rev-vdW-DF2 gives the formation of RhCl(CO)* and CO* from RhCl(CO)₂* on the (111) facet of Rh already carrying 7.9 CO* per nm² (slab area 1.01 × 10⁻¹⁴ cm² per cell) a breaking Rh-C bond distance at the TS of 2.90 angstrom, a ν‡ (magnitude of the imaginary frequency, fixed slab) of 81 cm⁻¹, a q_Bader(ads) at the TS of -0.05 e and a change in forward activation energy on including zero-point energy of -0.03 eV.

rev-vdW-DF2 gives the reaction RhCp(CO)2* → RhCp(CO)* + CO* on Al/Rh-terminated RhAl(110) a breaking Rh-C bond distance at the TS of 3.04 angstrom, a ν‡ (magnitude of the imaginary frequency, fixed slab) of 35 cm⁻¹, a q_Bader(ads) at the TS of -0.71 e and a change in forward activation energy on including zero-point energy of -0.01 eV.

rev-vdW-DF2 predicts that the reaction RhCp(CO)2* → Rh(CO)2* + (Cp)* on Si-terminated MnP-type RhSi(011) (axes b < a < c) (remark: the saddle is mainly another motion than the bond's breaking) has a breaking Rh-C bond distance at the TS of 2.15 angstrom, a ν‡ (magnitude of the imaginary frequency, fixed slab) of 53 cm⁻¹, a q_Bader(ads) at the TS of -1.17 e and a change in forward activation energy on including zero-point energy of -0.04 eV.